{"formula": "strontium germanide SrGe₂", "sg": "R3̄m, No. 166", "xc": "hybrid DFT (HSE06)", "N(E) within ~0.2 eV of EF [states/eV per atom]": 0.116}
{"formula": "CsGeF₃", "sg": "P2₁/m, No. 11", "xc": "hybrid DFT (HSE06)", "computed bandgap energy [eV]": 4.91}
{"formula": "Sn2CAs4", "sg": "Aea2", "xc": "LAK", "remark": "doubtful: it includes the strain energy of another functional's geometry", "E_f [eV/atom]": 0.45}
{"formula": "intermetallic CaPtAl₃", "sg": "I4mm, No. 107", "xc": "sX-LDA", "N(E) within ~0.2 eV of EF [states/eV per atom]": 0.358}
{"formula": "Au₂GeSe₃", "sg": "Imm2, No. 44", "xc": "PET-MAD-S 1.6 (machine-learned potential)", "volume [A^3/atom]": 25.0}
{"formula": "cesium rubidium cobalt oxide CsRb₃Co₂O₄", "sg": "Amm2, No. 38", "xc": "DFT (r2SCAN)", "remark": "without LO-TO splitting", "highest phonon wavenumber at q = 0 (without LO–TO splitting) [1/cm]": 823}
{"formula": "Ba2Sc2O5", "sg": "P4/mmm", "case": "at 6 GPa", "xc": "DFT (r2SCAN)", "lowest zone-centre optic mode frequency (negative when imaginary) [1/cm]": 94.18}
{"formula": "ordered Sc₀.₂₅Al₀.₇₅N", "sg": "P3m1, No. 156", "case": "-3% isotropic strain within the (0001) plane", "xc": "DFT (r2SCAN)", "(0001) out-of-plane strain [%]": 2.002}
{"formula": "ordered MgS₀.₅Se₀.₅", "sg": "P4̄m2, No. 115", "case": "uniaxially strained by -2.4% along [001]", "xc": "vdW-DF2", "volume [A^3/atom]": 26.0}
{"formula": "ordered KSe₀.₅S₀.₅", "sg": "P6₃mc, No. 186", "xc": "AM05", "electron effective mass m* [m0]": 0.53}
{"formula": "Be₂Si₂BiSb₃", "sg": "C2, No. 5", "xc": "MACE-MPA-0 (machine-learned potential)", "volume [A^3/atom]": 25.8}
{"formula": "V3Nb3Pt2", "sg": "R32", "xc": "SevenNet-0 (machine-learned potential)", "remark": "without LO-TO splitting", "highest phonon wavenumber at q = 0 (without LO–TO splitting) [1/cm]": 178}
{"formula": "francium rubidium bromide FrRb₃Br₄", "sg": "Cmmm, No. 65", "xc": "TM", "remark": "doubtful", "hole effective mass (harmonic mean over directions) [m0]": 1.753}
{"formula": "scandium selenide Sc₂Se₃", "sg": "C2/m, No. 12", "xc": "r2SCAN+D3(BJ)", "remark": "doubtful", "ε∞ (isotropic average)": 8.641, "direction-averaged n(0)": 2.939}
{"formula": "PdO₂F", "sg": "C222₁, No. 20", "xc": "DFT (PBEsol)", "bulk modulus K [GPa]": 76}
{"formula": "intermetallic Ru₃Al₅", "sg": "P2/m, No. 10", "xc": "PET-MAD-S 1.6 (machine-learned potential)", "bulk modulus K [GPa]": 127}